DFT results

| Formula | Space group | Case | Theory | Remark | Result |
|---|---|---|---|---|---|
| orthorhombic Al1 Mo5 Pt1 Ru1 | Pmm2 | Pd dopant on a Pt site, 1 in every 4 substituted | MACE-MPA-0 (machine-learned potential) | - | substitutional energy 0.59 eV |
| triclinic ordered TaWS3.5Te0.5 | P1 | neutral vacancy on the W sublattice (6-fold site), 24-atom cell, μi = μi(pure element) | HSE06+D3(BJ) | doubtful: it includes the strain energy of another functional's geometry | E_form 4.99 eV |
| Bi1 Br6 Rh1 | - | neutral vacancy on the Rh sublattice in a sheet, supercell size: 32 atoms | r2SCAN+D3(BJ) | - | E_vac − E_CBM 6.76 eV |
| hexagonal C2 In1 Sn1 Y4(11-20) | P-6m2 | film thickness 5.4 Å | DFT-PBEsol | - | specific surface energy 1.28 J/m² |
| Si2Te | - | Bi substituting for Te in a sheet, 1 in 8 | DFT (r2SCAN) | - | workfunction 4.13 eV |
| orthorhombic Ag1 Mg5 Zn2 | Fmmm | Al dopant on a Zn site, 1 in every 8 substituted | hybrid DFT (HSE06) | doubtful: it includes the strain energy of another functional's geometry | substitutional energy 0.42 eV |
| rhombohedral Ba1 Cu2 Rh1 | R3m | neutral Rh on the Cu site (site 2 of 2), supercell size: 32 atoms | DFT-PBEsol | doubtful: the average over energy may be far from the value at the Fermi level itself, and can even change the other way | average DOS within approximately ±0.4 eV of the Fermi level 0.601 states/eV per atom |
| AlGaBi2O8 | Immm | - | DFT (r2SCAN) | - | avg. distance from Al to its 6 NNs 1.940 angstrom |
| orthorhombic O3 V1 Zn1(010) | Cmcm | film thickness 10.2 Å | hybrid DFT (HSE06) | - | magnetization M 0.20 μ_B/atom |
| orthorhombic Al2 Cu3 Zn1(001) | Imma | film thickness 18.8 Å | DFT-PBEsol | doubtful | workfunction 4.74 eV |
| monoclinic ordered Sn0.25Ge0.75C | Cm | - | PET-OMat-S (machine-learned potential) | - | enthalpy of formation 0.61 eV per atom |
| monoclinic Ba2 P2 Sc1 | C2/c | Se dopant on a P site, 1 in every 12 substituted | DFT-PBEsol | - | substitutional energy -0.63 eV |
| trigonal Co1 Ir1 O6 Sr1 | P312 | - | DFT (r2SCAN) | - | a-axis lattice constant 5.050 angstrom; lattice constant c 5.285 angstrom |
| Ta7NbC8 | P2/m | neutral Ta vacancy (site 3 of 5), 32-atom cell | r2SCAN-L | - | average DOS within approximately ±0.4 eV of the Fermi level 0.296 states/eV per atom |
| trigonal Ir2 La3 Pt1 Sn3 | P31m | Bi dopant on a Sn site, 1 in every 9 substituted | r2SCAN+SOC | - | average DOS within approximately ±0.4 eV of the Fermi level 0.416 states/eV per atom |
| Li8Pb3 | C2/m | (110) surface, 8.1 Å film | HISS | - | workfunction 3.80 eV |
| Sr3V2O8 | R-3m | Mg substituting for V, 1 in 4 | DFT (r2SCAN) | doubtful: the cell's symmetry or starting geometry may have kept it from a lower structure | average distance from the dopant site to its 4 nearest neighbors 1.932 angstrom |
| orthorhombic N4 Ta2 Y1 | Cmcm | neutral vacancy on the Y sublattice, 42-atom cell, μi = μi(pure element) | r2SCAN+SOC | doubtful: it includes the strain energy of another functional's geometry | E_form 4.31 eV |
| orthorhombic LaS2 | - | - | evGW@r2SCAN | - | calculated widest gap in the density of states around EF 1.622 eV; calculated ε(lowest unoccupied) − ε(highest occupied) 1.622 eV |
| trigonal B1 Fe6 Si2 | P31m | neutral vacancy on the Si sublattice, supercell size: 27 atoms | hybrid DFT (HSE06) | - | average DOS within approximately ±0.4 eV of the Fermi level 0.275 states/eV per atom; DOS spin polarization near EF -48.85 %; total magnetization of the cell 45.44 Bohr magnetons; maximum spin magnetic moment on a single atom 2.977 Bohr magnetons |
| triclinic Nb3 Ta10(010) | P-1 | film thickness 5.4 Å | SG4 | - | workfunction 3.79 eV |
| tetragonal Al2 Ca1 Se4(100) | I422 | film thickness 11.2 Å | WC | doubtful: it includes the strain energy of another functional's geometry | specific surface energy 0.21 J/m² |
| tetragonal Ca1 Ga4 | I4/mmm | Sr dopant on a Ca site, 1 in every 9 substituted | DFT-PBEsol | - | average DOS within approximately ±0.4 eV of the Fermi level 0.254 states/eV per atom |
| La6RhCo2 | P-31m | Zr substituting for La, 1 in 18 | PET-OMat-S (machine-learned potential) | - | substitutional energy 0.69 eV |